At the DFT-LDA level, Ba3La [Pmm2] shows a mean density of states in a window of roughly ±0.2 eV centred on E$_F$ of 1.744 states/eV per atom.

At the HSE level, cubic Al1 Au2 Y1 [#225] shows a mean density of states in a window of roughly ±0.2 eV centred on E$_F$ of 0.345 states/eV per atom and an average Fermi velocity of 9.371 10⁵ m/s.

According to r²SCAN, Ta2CrMn2Re [C2/m] (remark: doubtful) has a mean density of states in a window of roughly ±0.2 eV centred on E$_F$ of 0.775 states/eV per atom, an electron spin polarization in an energy window around E$_F$ of 27.57 % and a maximum spin magnetic moment on a single atom of 2.536 μB.

According to GGA-PBEsol, hexagonal Ag2 Ni1 Sn2 [#187] (on the lattice of NiCu2Sn2) has a mean density of states in a window of roughly ±0.2 eV centred on E$_F$ of 0.243 states/eV per atom.

According to LAK, rhombohedral Ag2 Al1 In1 [#160] has a mean density of states in a window of roughly ±0.2 eV centred on E$_F$ of 0.282 states/eV per atom and an average Fermi velocity of 12.17 10⁵ m/s.

According to WC, tetragonal Al2 Nb2 Ti1 [#127] (on the lattice of TiMo2Al2) has a mean density of states in a window of roughly ±0.2 eV centred on E$_F$ of 0.729 states/eV per atom.

According to optB88-vdW, tetragonal Al3 Cu2 Ni1 [#123] has a mean density of states in a window of roughly ±0.2 eV centred on E$_F$ of 0.237 states/eV per atom.

At the r2SCAN+SOC level, tetragonal Nb1 P1 Zr1 [#139] shows a mean density of states in a window of roughly ±0.2 eV centred on E$_F$ of 0.494 states/eV per atom.